Calculated properties

With r²SCAN+rVV10, we obtain for CeEuO2Br2 (P4mm) a centroid of the occupied Ce 4f PDOS (EF = 0) of -1.53 eV.
Calculations on rock-salt cerium arsenide with r²SCAN+rVV10 yield a centroid of the occupied Ce 4f PDOS (EF = 0) of -0.25 eV.
With r²SCAN+rVV10, we obtain for K3Ce3InSe8 (R-3m) a centroid of the occupied Ce 4f PDOS (EF = 0) of -0.53 eV.